β-PtI2: theory against experiment

Density. Calculations give 7.836 g/cm³ with DFT-PBEsol, 7.48 g/cm³ with r²SCAN+D4, 7.68 g/cm³ with r²SCAN+rVV10, 7.12 g/cm³ with DFT-r2SCAN and 7.78 g/cm³ with rev-vdW-DF2. Measurements give 7.65 g/cm³.